Calculated properties

At the GGA-PBEsol level, IrPt4Ag3 in #156 (+1.5% (0001) biaxial strain, out-of-plane dimension fixed) (remark: doubtful) shows a net moment of 0.04 μB/atom. According to LDA, VSnO4 in #109 (collinear uudd ordering) has a net moment of 0.00 μB/atom. At the GGA-PBEsol level, Li3NpS4 in #47 shows a net moment of 0.25 μB/atom. At the GGA-PBEsol level, Fe3Co2Pt in P-3m1 (on the lattice of Fe3Co2Ni) shows a net moment of 1.95 μB/atom. According to GGA-PBEsol, Hf3Mn4Al in #166 has a net moment of 0.57 μB/atom. According to HSE, UPdSb in #194 has a net moment of 0.95 μB/atom. According to GGA-PBEsol, WCo4Rh4 in #8 (+2% (100) biaxial strain, out-of-plane dimension fixed) has a net moment of 0.69 μB/atom. At the HSE level, Ba3Ta2CrO9 in #164 (-1% [0001] uniaxial strain) shows a net moment of 0.13 μB/atom. At the HSE level, RuTiTaO6 in #102 (-1% biaxial strain parallel to (001)) shows a net moment of 0.11 μB/atom. According to GGA-PBEsol, ScIrFeB2 in #119 has a net moment of 0.22 μB/atom. At the BLYP level, CaInVF6 in #149 (+2% [0001] uniaxial strain) shows a net moment of 0.22 μB/atom. At the GGA-PBEsol level, Fe2P2O7 in #14 shows a net moment of 0.73 μB/atom.